Simulation summary

HSE03 predicts that a (110) slab of tetragonal Sc4PdAg3 [P4/mmm, tetragonal] (9.4 Å slab) (remark: doubtful: the k-mesh, or the interpolation on it, may be too coarse) has a density of electronic states g(E) within roughly 0.2 eV on either side of the Fermi level of 0.695 states/eV per atom.

DFT-HSE06 gives a (10-10) slab of trigonal Pb2SnS2Te [P-3m1, trigonal] (7.4 Å slab) an ionization potential (IP) of 5.46 eV.